DFT results

formula	case	theory	remark	change in the site-averaged binding-energy spacing ΔE_B(O 1s − In 3d) on going from crystalline In₂O₃ to the sample [eV]	shift of the average ΔBE (O 1s − Ga 2p) from its value in crystalline β-Ga₂O₃ [eV]	change in the site-averaged binding-energy spacing ΔE_B(O 1s − Zn 2p) on going from crystalline ZnO to the sample [eV]
amorphous InGaZnO4 (cooled at 3 K/ps)	defect-free, quenched sample 8	LAK ΔSCF on r²SCAN geometries	such values missed their lab check; a learned potential made the glass	-0.01	-0.29	-0.45